Calculated properties

crystal  space group  case  functional  remark  result
interstitial O in the Ir(111) subsurface  -  O coverage 10.3 atoms/nm² (6 per cell), most weakly bound atom at its most stable site 2.15–4.3 Å below the surface, the rest staying adsorbed  rev-vdW-DF2  -  maximum host-atom displacement induced by all O atoms in the cell 0.48 Å; host-lattice strain energy per cell due to all O atoms 2.79 eV
non-crystalline In-Ga oxide of metal composition In:Ga = 1:1  -  O atom (neighbours Ga at 1.90 Å (which has 5 O), In at 2.10 Å (6 O), In at 2.13 Å (5 O), Ga at 2.24 Å (5 O); 3.43 Å from the defect) at an O vacancy holding one H (charge +1; as H on metal; the missing O was bonded to 1 In and 2 Ga; nearest metals Ga at 1.8 Å, In at 2.0 Å, Ga at 2.7 Å, Ga at 3.0 Å and In at 3.2 Å)  HSE06 on r2SCAN geometries  such values missed their lab check; a learned potential made the glass  C_Q(¹⁷O) 2.81 MHz; quadrupolar asymmetry parameter η_Q 0.71
GaN (gallium nitride)  P63mc  ordered alloy with aluminum at a site fraction x = 1/2 on the gallium sublattice, WZ structure, P3m1 GaAlN2 cell, charge state q = 0, Al substituted on whole (0001) planes, tension ∥ [0001], other σ_ij = 0  DFT (r2SCAN)  -  separation of the gallium–nitrogen neighbours most extended by the load at 0% applied tensile strain 1.965 Å; separation of the gallium–nitrogen neighbours most extended by the load at 1% applied tensile strain 1.975 Å; separation of the gallium–nitrogen neighbours most extended by the load at 2.5% applied tensile strain 1.992 Å; separation of the gallium–nitrogen neighbours most extended by the load at 5% applied tensile strain 2.027 Å; separation of the gallium–nitrogen neighbours most extended by the load at 7.5% applied tensile strain 2.067 Å; separation of the gallium–nitrogen neighbours most extended by the load at 10% applied tensile strain 2.128 Å
monoclinic InGaZnO4 (indium gallium zinc oxide)  P2/m  Co_Ga center, Ga and Zn ordered in rows, charge +1, spin 3/2, about Cs symmetry, nucleus: O with 1 Co at 1.86 Å, 2 Zn at 2.01 Å and 1 Ga at 2.16 Å, 1.86 Å from the atom with the most spin  hybrid DFT (HSE06)  the ground state is unsure  ¹⁷O Fermi contact term -16.2 MHz; electron–nuclear dipolar coupling constant T for ¹⁷O (A∥ = A_iso + 2T) 4.32 MHz; ∫(ρ↑ − ρ↓) dV over the atom's Voronoi cell 0.131 electrons; atomic s spin population ρ_s (PAW sphere) 0.006 electrons; p contribution to the site's PAW-sphere spin magnetisation 0.109 electrons
gas-phase dissociative electron attachment e⁻ + Mo(NtBu)H → Mo(NtBu) + H⁻  -  -  B2GP-PLYP-D3(BJ)//ωB97X-D3(BJ)  not checked against measurements; a ground state's spin is unsure; spin-contaminated  thermodynamic threshold energy at 0 K 2.40 eV
PdAl  P213  randomly placed Pd vacancies, 6.2 per 100 lattice sites, or 12% of the Pd sites  DFT (PBEsol)  -  density of states at the Fermi level 0.29 states/(eV atom)
gas-phase reaction Si(NMe2)3(StBu) → Si(NMe2)3 + StBu  -  -  ωB97M(2)//PBE0-D3(BJ)  not checked against measurements  enthalpy of bond dissociation at 298 K 382.8 kJ mol⁻¹
pristine W(100)  -  one impact of a neutral 15 eV He atom, incident along the normal, on a line that passes 1.21 Å from W at the top and 1.58 Å from W at the top, slab at 0 K, at the moment of the greatest force on the projectile  DFT (r2SCAN)  not checked against measurements; one trajectory, not a mean  potential energy V (zero for the slab at rest with the projectile far away) 12.71 eV
silicon substituted for aluminum at the coincidence interface of RhAl(110) and oxygen-terminated alpha-quartz SiO2(0001)  -  Al-site substitutional solute 0.8 Å off the interface plane, 1 solute per 1.25 nm², 10:6 surface-cell ratio, 0° in-plane rotation, SiO2 under 0.9% and -1.1% strain  DFT (r2SCAN)  not checked against measurements; an idealized interface, with no sites tried inside the SiO2; the partner has distorted  ΔE_seg from a substitutional site in bulk RhAl (negative = attractive) -0.78 eV
amorphous SiO2 with 2.1 OSiMe3 and 2.1 OH per nm²  -  recoil ejection of H from the surface, kick along the outward normal to the H atom, which has 1 H-C bond to the surface and is outermost, 1.45 nm² cell at 0 K  r2SCAN molecular dynamics  not checked against measurements; a learned potential made the glass  estimated outward kinetic energy of the ejected H atom after a recoil of 4.964 eV 0.01 eV; estimated outward kinetic energy of the ejected H atom after a recoil of 5.237 eV 0.21 eV; estimated outward kinetic energy of the ejected H atom after a recoil of 7.016 eV 2.04 eV
interstitial C inside the layer in free-standing monolayer InSe  -  -  hybrid DFT (HSE06)  the same atoms are lower as another defect; not checked against measurements  binding energy of the free neutral atom to the sheet (positive if bound) 2.91 eV
gas-phase abstraction reaction of H atoms with NbCl5 to give NbCl4 and HCl  -  -  PW6B95-D3(BJ)//ωB97X-D3(BJ)  the same calculation in ωB97M-V missed its lab check on activation energies  Δ‡H at 298 K (doublet PES, referenced to separated reactants) 3.6 kJ mol⁻¹
CCHCHC(CH)CHC/Rh(111)  -  -  r2SCAN+rVV10//rev-vdW-DF2  the same calculation in rev-vdW-DF2 missed its lab check; the slab's lower magnetic state isn't used  formation energy relative to CH4(g) and H2(g) 7.66 eV
bare TiN(100) versus amorphous SiO2 with 4.1 OH per nm²  -  initial uptake of (1-ethyl-1,4-cyclohexadiene)(ethylbenzene)ruthenium after the inhibitor butanethiol (100 Pa; a layer with a one-molecule gap in each cell wherever it stays), precursor at 10 Pa  transition-state theory on rev-vdW-DF2//r2SCAN+rVV10 (no better than guessing on published processes)  this method missed its lab check on sticking probabilities; first steps on ideal surfaces, not a film's selectivity; one patch of a glass that a learned potential made; the limits are for a further step that takes 1 s or no time; the reference surface relaxed to a lower form; the slab has a lower form; this approach missed its lab check on selectivity; uptake on SiO2 is rough; uptake on TiN(100) may be too low  lower limit of log10 of the uptake rate on TiN(100) over that on SiO2 at 150 °C -54.0; lower limit of log10 of the uptake rate on TiN(100) over that on SiO2 at 250 °C -43.7; lower limit of log10 of the uptake rate on TiN(100) over that on SiO2 at 350 °C -36.5; log10 of the TiN(100)/SiO2 uptake rate ratio, upper limit, at 150 °C -47.9; log10 of the TiN(100)/SiO2 uptake rate ratio, upper limit, at 250 °C -35.9; log10 of the TiN(100)/SiO2 uptake rate ratio, upper limit, at 350 °C -29.3
Cu  Fm-3m  Zr on Cu's site at the top of the slip by 1/2[1-10] on (110)  DFT (r2SCAN)  -  zirconium Bader net charge at the nearest site to the fault plane 1.58 e; nearest-neighbor distance of Zr on the site nearest the fault plane 2.495 Å; zirconium Bader net charge away from the fault (bulk-like site) 1.51 e; distance between Zr and its closest neighboring atom, far from the fault 2.619 Å; relaxation volume far from the fault 11.7 Å^3
gaseous GeHF2Cl  -  name: chlorodifluorogermane  ωB97M-V//ωB97X-D3(BJ)  -  weight of Cl-centered 3p orbitals in the vertical-ionization hole orbital 87 %; weight of H-centered 1s orbitals in the vertical-ionization hole orbital 7 %; r_rms of the orbital vacated on vertical ionisation 1.4 Å
hexagonal MoP  -  -  DFT (r2SCAN)  not checked against measurements  ρ₀λ product along a (constant mean free path approximation) 13.0 ×10⁻¹⁶ Ω m²; product of bulk resistivity and electron mean free path for current along c, with constant mean free path 9.16 ×10⁻¹⁶ Ω m²; orientation-averaged ρ₀λ figure of merit in the constant-mean-free-path approximation 11.4 ×10⁻¹⁶ Ω m²
the gas-phase ligand exchange MoH2Cp2 + Al(CH3)2Cl → MoHCp2Cl + AlH(CH3)2  -  -  r2SCAN-D4//ωB97X-D3(BJ)  not checked against measurements  Δ_rH(298 K) 113.0 kJ mol⁻¹
alpha-Al2O3  -  Fe_Al center, charge 0, spin 5/2, about C3 symmetry, nucleus: Al with 6 O at 1.85 to 1.97 Å, 3.56 Å from the atom with the most spin, mean of 3 alike  hybrid DFT (HSE06)  the isotropic part lacks core polarization  isotropic component of the aluminum-27 hyperfine interaction 0.82 MHz; axial hyperfine coupling constant b of ²⁷Al with A∥ = a + 2b 0.49 MHz
a-SiCN:H (39 at.% H, Si36N22C28H54)  -  reaction Si-N + NH3 → Si-NH2 + H-N of one molecule with one Si-N bond, at one 1.72 Å bond picked as typical, with the attacked Si bonded to 2 N and 2 C, and the leaving N to 3 Si at angles of 113° and 121° to the bond, at the transition state  r2SCAN+rVV10  the glass is a bond-switching model; the attacked bond doesn't fully break; a higher saddle may lie on the way  atoms-in-molecules (AIM) charge on the Si undergoing attack 2.94 e; net atomic charge of the leaving N from Bader analysis -2.15 e; AIM charge on the nitrogen atom from the reactant molecule -1.44 e; atoms-in-molecules (AIM) net charge of the transferred hydrogen 0.49 e
amorphous indium gallium zinc oxide with an atomic ratio of In:Ga:Zn = 2:1:1  -  Zn atom (bonded to 3 O at 1.83 to 1.92 Å), non-defective cell, melt-quench realization 1  DFT (r2SCAN)  such values missed their lab check; a learned potential made the glass  C_Q(⁶⁷Zn) 57.3 MHz; quadrupolar asymmetry parameter η_Q 0.42
beta-Si3N4  -  Al_Si-H_i associate, charge -1, spin 1/2, about Cs symmetry, nucleus: N with 2 Si at 1.70 Å and 1 Al at 1.84 Å, 2.37 Å from the atom with the most spin  r2SCAN on HSE06 geometries  this charge is never the stable one; in a test radical the isotropic part was over 25% off the all-electron value  isotropic hyperfine parameter A_iso of ¹⁴N 10.6 MHz; ¹⁴N anisotropic hyperfine constant b (A∥ = a + 2b) 4.23 MHz
CCl2Br⁻ + H dissociation channel of electron attachment to an isolated CHCl2Br molecule  -  -  r2SCAN-D4//ωB97X-D3(BJ)  not checked against measurements  thermodynamic threshold energy at 0 K 1.66 eV
H abstraction from adsorbed 1,3-CHD by the Mo(321) surface to form cyclo[CH2CHCHCHCHCH]* and H*  -  chd: 1,3-cyclohexadiene  harmonic transition-state theory on RPBE//rev-vdW-DF2  -  log10 of the rate constant of the forward reaction in s⁻¹ at 200 °C 5.3; log10 of the rate constant of the forward reaction in s⁻¹ at 300 °C 6.6; log10 of the rate constant of the forward reaction in s⁻¹ at 400 °C 7.5; 300 °C reverse rate constant per site at unit coverages, log10(k/s⁻¹) 2.8; log10 of the reactive sticking coefficient at 300 °C 0.0
bare Pt(111)  -  reaction MoCl5 → MoCl4* + Cl* at a full inhibitor layer of (dimethylamino)trimethylsilane (bound by SiMe3(NMe2) → SiC5H14N* + ½ H2; 1.8 per nm²), less one molecule per cell,, 1.67 nm² cell  optB88-vdW//r2SCAN+rVV10  not checked against measurements  reaction energy to the adsorbed products, relative to the separated reactants -3.06 eV
gaseous TaCl2  -  name: tantalum dichloride  ωB97M-V//ωB97X-D3(BJ)  a ground state's spin is unsure  energy change on structural relaxation of the cation after vertical ionization -0.45 eV; E(anion, optimized) − E(anion, neutral geometry) -0.02 eV
4H-SiC  -  O_C-H_i associate, 4H polytype, charge 0, spin 1/2, on the quasi-cubic site of C, about C1 symmetry, nucleus: O with 2 Si at 1.64 to 1.65 Å, part of the defect, 2.61 Å from the atom with the most spin  hybrid DFT (HSE06)  this charge is never the stable one  oxygen-17 hyperfine interaction tensor eigenvalue closest to zero -13.7 MHz; ¹⁷O A-tensor eigenvalue of intermediate magnitude -14.9 MHz; ¹⁷O principal hyperfine coupling constant (largest in magnitude) -36.9 MHz; core correction A_1c to the ¹⁷O Fermi-contact hyperfine coupling 6.03 MHz
the gas-phase dissociation FeCpEt(CO) → FeCpEt + CO  -  -  ωB97M-V//ωB97X-D3(BJ)  not checked against measurements; a ground state's spin is unsure  bond cleavage energy at 0 K 0.64 eV
a-Ta2O5 with an OH site density of 4.7 sites/nm²  -  reaction O-H* + HfCp2Me2 → O-Hf(C5H5)2Me* + CH4 (HfCp2Me2 = bis(cyclopentadienyl)dimethylhafnium), 1.27 nm² surface unit cell  rev-vdW-DF2//r2SCAN+rVV10  r2SCAN+rVV10 missed its lab check on barriers; one patch of a glass that a learned potential made; the saddle covers only part of the step; the slab has a lower form  activation energy E_a referenced to the adsorbed state 0.36 eV; E_TS relative to the separated reactants -0.80 eV
amorphous indium gallium zinc oxide with an atomic ratio of In:Ga:Zn = 1:3:6  -  In atom (neighbours O at 2.09, 2.09, 2.20, 2.21, 2.24 and 2.33 Å; nearest metal Ga at 3.07 Å; 4.95 Å from the defect) at an O vacancy (charge +1; the missing O was bonded to 1 Ga and 2 Zn; nearest metals Zn at 1.6 Å, Ga at 1.8 Å, Zn at 2.4 Å, Zn at 2.6 Å and Ga at 2.8 Å)  HSE06 on r2SCAN geometries  a learned potential made the glass; this form is never the stable one in HSE06  s contribution to the local spin moment in the PAW sphere 0.001 electrons; p spin population ρ_p inside the atom's PAW sphere 0.001 electrons; atomic d spin population ρ_d within the PAW radius 0.001 electrons
layered Ruddlesden-Popper perovskite Sr3Zr2O7  -  (001) film at -2% biaxial strain, space group Cmc21  HSE06 on r2SCAN+rVV10 geometries  not checked against measurements  calculated electronic band gap 5.48 eV
inward diffusion of N at the Si-terminated hexagonal MoSi2(10-11) surface  -  1.4 nitrogen atoms nm⁻², surface to subsurface (depth ≤ 2.15 Å), most stable site in each region  RPBE + harmonic transition-state theory on rescaled rev-vdW-DF2 geometries and vibrations  not checked against measurements  decimal logarithm of the rate constant k in reciprocal seconds at 200 °C -0.8; decimal logarithm of the rate constant k in reciprocal seconds at 300 °C 1.6; decimal logarithm of the rate constant k in reciprocal seconds at 400 °C 3.3